Task: estimate the optB88-vdW//rev-vdW-DF2 result for the elementary step *AlI + *H → *Al + *HI over Mo(111) (remark: the same calculation in rev-vdW-DF2 missed its lab check; only an estimate, as no saddle converged).
Answer: Ea relative to separately adsorbed reactants 2.20 eV

Q: What does r²SCAN+rVV10//rev-vdW-DF2 give for the CH2C* + O* → CHC* + OH* step on the (10-11) surface of Ru (remark: the same calculation in rev-vdW-DF2 missed its lab check)?
A: The Ea relative to separately adsorbed reactants is 1.37 eV.

Q: What does RPBE//rev-vdW-DF2 give for the reaction Rh(cod)(Cp)* + O* → Rh(cyclo[CCHCHCHCH])(cod)* + OH* on Rh(211) (cod: 1,5-cyclooctadiene)?
A: The Ea relative to separately adsorbed reactants is 1.13 eV.

Task: estimate the rev-vdW-DF2 result for the reaction Ir(EtCp)(chd)* + H* → Ir(chd)* + EtCpH* on Ir(111) (EtCpH: 1-ethylcyclopentadiene, chd: 1,3-cyclohexadiene) (remark: this method missed its lab check; the path may rise further; only an estimate, as no saddle converged).
Answer: Ea relative to separately adsorbed reactants 1.37 eV